r2SCAN run on CaTaN2 (P4/nmm) finished: net magnetic moment = 0.00 μB/atom
PBEsol run on GaIr2Ge (P21/m) finished: density = 14.75 g/cm³, states at Fermi level = 0.27 per eV per atom